H4Hg2N2BrCl (space group Pmm2, #25), biaxially strained by -1.2% in the (001) plane by M11-L -> calculated VBM–CBM gap 2.81 eV
NbW2Mo8 (space group C2/m, #12) by SevenNet-0 (machine-learned potential) -> mean atomic volume 16.2 Å³ per atom
Ba3SrFe2O9 (space group P-3m1, #164) by GGA-PBEsol -> bulk elastic modulus 92 GPa
Cd3Hg3S2Te4 (space group P3m1) by GGA-PBEsol -> calculated VBM–CBM gap 0.00 eV
SrPdFeAs2 (space group F222, #22), +0.8% [001] uniaxial strain by PET-OMat-S (machine-learned potential) -> strain-induced change in total energy 0.090 meV/atom, uniaxial stress σ (positive in tension) 0.129 GPa
Tl3GaAlSb5 (space group Imm2, #44), biaxially strained by -0.8% in the (010) plane by r²SCAN -> calculated VBM–CBM gap 0.00 eV
SrAlBi2 (space group P4/mmm, #123) by HSE06 -> mean density of states in a window of roughly ±0.2 eV centred on EF 0.326 states/eV per atom, mean Fermi speed 9.470 10⁵ m/s
BaPbSnBiO6 (space group F-43m, #216) by rSCAN -> mean density of states in a window of roughly ±0.2 eV centred on EF 0.110 states/eV per atom